Calculated properties

Within transition-state theory on HSE06-D3(BJ)//r2SCAN+rVV10, the reaction O-H* + HfCp2Me2 → O-Hf(C5H5)2Me* + CH4 (HfCp2Me2 = bis(cyclopentadienyl)dimethylhafnium) at a full inhibitor layer of acetylacetone (enol) (bound by Hacac + OH* → C5H7O2* + H2O; 3.3 per nm²) on amorphous HfO$_2$ surface bearing 6.7 OH groups per nm² (surface cell area 1.19 nm², p = 10 Pa) (remark: not checked against measurements; a spectator ligand has slipped on or left its metal; a surface atom is drawn up, over an unknown barrier; an unconfirmed saddle; one patch of a glass that a learned potential made; with estimated vibrations) is found to have a log10(r$_{net}$ / s⁻¹) per site at 150 °C, competing reactions neglected of -24.0, a log10(r$_{net}$ / s⁻¹) per site at 250 °C, competing reactions neglected of -19.9 and a log10(r$_{net}$ / s⁻¹) per site at 350 °C, competing reactions neglected of -17.2.

a free pair of neutral ruthenium and thallium atoms (pair energy minus the sum of the isolated-atom energies, lowest state found) was studied in scalar-relativistic CCSD(T) (remark: not checked against measurements; lacks spin-orbit coupling, which matters here), where its potential energy of interaction with the atoms 1.1 Å apart equals 187.2 eV, its potential energy of interaction with the atoms 1.2 Å apart equals 122.9 eV, its potential energy of interaction with the atoms 1.3 Å apart equals 81.08 eV, its potential energy of interaction with the atoms 1.4 Å apart equals 53.43 eV, its potential energy of interaction with the atoms 1.8 Å apart equals 8.791 eV and its potential energy of interaction with the atoms 2 Å apart equals 2.354 eV.

A Cu atom occupying a Hf lattice site in monoclinic HZO (Pc, no. 7) (total magnetic moment 3 μB for q = +2 and 4 μB for q = +1, metastable configuration at q = +2) was studied in DD-r2SCAN (remark: the same atoms are lower as another defect; may be a broken-symmetry spin state; one charge is never the lowest (negative U); the spin is unsure; the host also self-traps holes; from an extrapolated curve; such barriers missed their lab check, and real ones can be far lower), where its hole capture barrier E$_b$ (classical, CCD, initial charge state q = +1) equals 0.03 eV and its Marcus barrier for hole capture in charge state +1 equals 0.04 eV.

Within r2SCAN+rVV10//rev-vdW-DF2, the reaction Ir(CH2CHCH2)(CO)3* + O* → Ir(CH2CHCH)(CO)3* + OH* on Ir(211) (remark: this method puts whole depositions too far uphill) is found to have an energy of reaction with all species adsorbed separately of -0.72 eV.

Within r2SCAN ΔSCF on r2SCAN+rVV10 geometries, a surface Ga atom (bonded to 3 O, and to Cl of the adsorbate; 1.2 Å below the adsorbate-free surface's top heavy atom) beside reacted SiHCl3 (split into Cl2HSi (on O) and Cl (on Ga)) on amorphous InGaZnO4 with 6.9 OH per nm² (coverage 0.86 per nm²) (remark: its lab check passed, but had no case like this; one small patch, and a learned potential made the glass; the surface is metastable, as it has a lower form; other products may be lower) is found to have a ΔBE(Ga 2p3/2) vs. the substrate peak of 0.77 eV, an initial-state contribution to the substrate-referenced gallium 2p3/2 binding-energy shift of 0.47 eV and a final-state term of ΔE$_B$(Ga 2p3/2) relative to the substrate peak of 0.30 eV.

a free-standing (011) slab of monoclinic (P21/c) ZrO$_2$ with 8 cation layers (adsorbate density 1 NH$_3$/38 Å² on each face) was studied in r2SCAN+rVV10 (remark: not checked against measurements; sensitive to the arrangement of H; the k-mesh can miss a band edge), where its ionisation energy (mean of both faces) equals 5.92 eV, its depth of the conduction band minimum below the vacuum level, averaged over both faces equals 1.85 eV and its calculated bandgap energy (counting any surface states) equals 4.06 eV.

dissociative electron attachment to gas-phase TiOI yielding I⁻ and TiO was studied in B2GP-PLYP-D3(BJ)//ωB97X-D3(BJ) (remark: not checked against measurements), where its thermochemical reaction threshold ΔE(0 K) equals 0.42 eV.

aqueous-phase Si–F cleavage through H$_3$PO$_4$ attack on a Si(SiH$_3$)$_3$–F cluster representing silicon after halogen etching (3 additional explicit water molecules, 1 M etchant, associative mechanism) was studied in ωB97M-V/C-PCM//B3LYP-D4 (remark: this method missed its lab check), where its Gibbs energy of activation at 25 °C taken as the largest increase from the reactants or any preceding minimum equals 65.5 kJ/mol and its log10 of the pseudo-first-order Eyring rate constant per bond in s⁻¹ at 25 °C and 1 mol/L etchant equals 1.3.

Within PBEsol, a random distribution of hafnium vacancies in cubic hafnium nitride (Fm$\bar{3}$m, no. 225) (defect-to-lattice-site ratio 2.9:100, corresponding to 6% of the hafnium positions) is found to have a crystal density of 13.5 g cm⁻³ and a ΔV/V$_0$ vs. the defect-free crystal with equal site count (uncertainty ≥ 0.5 percentage points) of -0.7 %.

a free pair of neutral beryllium and sodium atoms (pair energy minus the sum of the isolated-atom energies, lowest state found) was studied in scalar-relativistic Hartree-Fock (remark: not checked against measurements), where its potential energy of interaction with the atoms 0.25 Å apart equals 708.8 eV, its potential energy of interaction with the atoms 0.3 Å apart equals 498.7 eV, its potential energy of interaction with the atoms 0.35 Å apart equals 374.1 eV, its potential energy of interaction with the atoms 0.4 Å apart equals 284.7 eV, its potential energy of interaction with the atoms 0.45 Å apart equals 214.2 eV and its potential energy of interaction with the atoms 0.5 Å apart equals 161.2 eV.

W(CO)$_6$ on a Ge(100)-(2×1) slab whose dimer atoms each carry one Cl (0.78 intact molecules per nm²) was studied in rev-vdW-DF2//r2SCAN+rVV10 (remark: not checked against measurements), where its adsorption energy E$_{ads}$ (negative = exothermic) equals -0.32 eV.

An O atom (in a molecule with no bond to the surface; bonded to C and Si; accepting an H bond from O) of intact adsorbed (3-aminopropyl)triethoxysilane on α-cristobalite SiO$_2$ (101) with silanol number α$_{OH}$ = 4.9 nm⁻² (single silanols) (adsorption density 0.61 nm⁻²) was studied in r2SCAN ΔSCF on r2SCAN+rVV10 geometries (remark: not checked against measurements), where its core-level O 1s binding-energy shift (relative to O bonded to C and Si in gaseous APTES) equals 0.50 eV, its initial-state part of the O 1s shift (relative to O bonded to C and Si in gaseous APTES) equals 1.21 eV and its final-state (screening) part of the O 1s shift (relative to O bonded to C and Si in gaseous APTES) equals -0.71 eV.